N on O's site in amorphous In-Ga-Zn oxide (In:Ga:Zn = 3:1:1), charge +1, as N bonded to an O, with O bonded to In at 2.11 Å, In at 2.36 Å, and N bonded to Ga at 1.89 Å, In at 2.14 Å, In at 2.16 Å
functional: r²SCAN
remark: a learned potential made the glass
oxygen–nitrogen bond length: 1.482 angstrom
highest defect-mode frequency in the harmonic, fixed-host approximation: 881 1/cm
QTAIM charge of that O atom: -0.87 e
QTAIM charge of that N atom: -0.92 e

bare, unpassivated (0001) surface of the α polymorph of Al2O3, N atom (bonded to 2 C and Si, and to Al of the surface; one of 2 alike) of intact adsorbed SiH2(NEt2)2, adsorbed at an areal density of 0.73/nm²
functional: PBEsol ΔSCF on r²SCAN+rVV10 geometries
remark: not checked against measurements; partly dissociated, with a bond stretched by over 18%
core-level N 1s binding-energy shift (relative to N bonded to 2 C and Si in gaseous SiH2(NEt2)2): -0.14 eV

bare Ru(0001) surface, reaction Ru(dmbd)(CO)3 → Ru(dmbd)(CO)2* + CO* (Ru(dmbd)(CO)3 = tricarbonyl(2,3-dimethylbutadiene)ruthenium) at a full inhibitor layer of butanal (bound by butanal → C4H7O* + ½ H2; 3.8 per nm²), surface cell area 1.57 nm², p = 10 Pa
functional: transition-state theory on optB88-vdW//r²SCAN+rVV10
remark: not checked against measurements; an unconfirmed saddle; the inhibitors move aside, over an unknown barrier; the product can fall back, so it assumes a further step that takes 1 s; the top may be a constrained point on the way into the layer; with estimated vibrations
lg(r_net / s⁻¹) per site, competing pathways excluded, T = 150 °C: -9.5
lg(r_net / s⁻¹) per site, competing pathways excluded, T = 250 °C: -8.3
lg(r_net / s⁻¹) per site, competing pathways excluded, T = 350 °C: -8.7

clean Si0.25Ge0.75(001)-2×1, band of the Si-H stretch of SiH3 bonded to Si (one mode per cell) at the reacting site after the step SiH4(g) → SiH3* + H* (at the two atoms of one dimer (bare Si and bare Si)), 2.5 nm² cell
functional: rev-vdW-DF2
remark: the product may have lower forms
harmonic wavenumber: 2130 1/cm

amorphous In-Ga-Zn oxide (In:Ga:Zn = 10:1:1), In atom (bonded to 5 O at 2.08 to 2.27 Å), defect-free, quenched sample 2
functional: LAK on r²SCAN geometries
remark: such values missed their lab check, which had only other elements; a learned potential made the glass
C_Q (e²qQ/h) of ¹¹⁵In: 111 MHz

a free-standing (001) film of 4 cation layers cut from tetragonal (P42/nmc) ZrO2, indexed on a 3.6 × 3.6 × 5.2 Å cell, in-plane lattice relaxed, with areas as cut, bare
functional: one-shot HSE06 on r²SCAN+rVV10 orbitals and geometries
remark: not checked against measurements; the film left that phase as it relaxed, and what it became depends on the search; the k-mesh can miss a band edge
ionization energy averaged over both surfaces: 9.18 eV
electron affinity averaged over both surfaces: 3.39 eV
theoretical energy band gap (counting any surface states): 5.79 eV

gaseous MgCp(SMe)⁻, doublet, anion of: (cyclopentadienyl)(methanethiolato)magnesium
functional: ωB97X-D3(BJ)
Hirshfeld atomic charge of Mg: 0.11 e
Hirshfeld charge on the Cp ligand: -0.56 e
Hirshfeld charge on the methanethiolato ligand: -0.55 e
Hirshfeld ρ_s(Mg): 0.71
total Hirshfeld spin population of the C5H5 fragment: 0.14
Hirshfeld spin population on the methanethiolato ligand: 0.15

OH⁻-induced splitting of SiF3-OSi(OSiH3)3 (SiO2 model cluster) at its Si–O bond under aqueous conditions, 3 additional explicit water molecules, 1 M etchant, associative mechanism
functional: ωB97M-V/SMD//B3LYP-D4
remark: this method missed its lab check; no saddle was found, so a constrained structure stands in for it
electronic energy ΔE of transition state 1 (hydrogen transfer and Si–O bond formation) referenced to the free reactants: -33.8 kJ/mol

amorphous ternary oxide containing indium and zinc in a mole ratio of 1 to 2, 48 Zn atoms, quenched sample no. 1, free of defects
functional: HSE06 on r²SCAN geometries
remark: such values missed their lab check; a learned potential made the glass
mean abs(C_Q) of Zn-67 over all sites: 20.5 MHz
site-averaged magnitude of the ⁶⁷Zn NMR quadrupolar coupling C_Q (39 sites with 4 O in the first coordination shell): 20.2 MHz
site-averaged magnitude of the ⁶⁷Zn NMR quadrupolar coupling C_Q (8 sites with 5 O in the first coordination shell): 17.0 MHz

product complex of the gas-phase reaction Si(CH3)3(NHSi(CH3)3) + Si(OH)3(Si(OH)3) → Si(CH3)3(Si(OH)3) + Si(CH3)3(NHSi(OH)3), singlet; second reactant: a molecular model of an oxygen vacancy, which is an Si-Si bond; surface modeled: silica
functional: PBE0-D3(BJ)//ωB97X-D3(BJ)
remark: not checked against measurements
relative enthalpy ΔH at 298 K (isolated reactants taken as zero): -76.9 kJ/mol

low quartz (SiO2), Cu(Si) defect, μ_tot(q = +1) = 4 μB, μ_tot(q = 0) = 3 μB
functional: DD-r²SCAN
remark: the same atoms are lower as another defect; the carrier changes its orbital on the way; from an extrapolated curve; such barriers missed their lab check, and real ones can be far lower
classical hole-capture energy barrier from the crossing of the configuration-coordinate curves, initial charge 0: 0.34 eV

the gas-phase protolysis NiCp2 + HCl → NiCpCl + CpH
functional: transition-state theory with Eckart tunneling on PW6B95-D3(BJ)//ωB97X-D3(BJ)
remark: the same calculation in ωB97M-V missed its lab check on rates; part of the path wasn't followed, so the barrier may be higher
common logarithm of the high-pressure limiting rate coefficient in cm³ molecule⁻¹ s⁻¹ at 100 °C: -20.3
common logarithm of the high-pressure limiting rate coefficient in cm³ molecule⁻¹ s⁻¹ at 200 °C: -18.6
common logarithm of the high-pressure limiting rate coefficient in cm³ molecule⁻¹ s⁻¹ at 300 °C: -17.4
common logarithm of the high-pressure limiting rate coefficient in cm³ molecule⁻¹ s⁻¹ at 400 °C: -16.6